Calculated properties

At the r²SCAN level, tetragonal Al₂Cu₂IrNiTi₂ [P4̄m2] shows a K0 of 179 GPa.
At the r²SCAN level, cubic PdTlF₃ [Pm3̄m] shows a separation of the two highest valence bands in the VBM spin channel of 0.00 eV.
At the r2SCAN+U level, TlMoF6 [C2/m] shows an avg. Bader vol. (Tl) of 28.7 Å³, an avg. Bader vol. (Mo) of 8.9 Å³ and an avg. Bader vol. (F) of 15.9 Å³.
According to r2SCAN+rVV10, C16H22F4I2N2 [P-1] has an avg. Bader vol. (C) of 8.5 Å³, an avg. Bader vol. (H) of 6.6 Å³, an avg. Bader vol. (N) of 11.3 Å³, an avg. Bader vol. (I) of 39.7 Å³ and an avg. Bader vol. (F) of 15.0 Å³.
According to r²SCAN, tetragonal AuNi₂Mo [P4/mmm] has an E_f of 0.06 eV atom⁻¹.
At the r²SCAN level, hexagonal RuUSb [P6̄2m] shows an electronic DOS at the Fermi energy of 0.65 per eV per atom.
At the r2SCAN+U+rVV10 level, monoclinic Mn(SO₄)(OH)·2H₂O [P2₁/c] shows a magnetization M of 0.29 Bohr magnetons per atom.
According to r²SCAN, monoclinic Au₂Cu₅Pd₄ [C2/m] has an E_f of -0.10 eV atom⁻¹.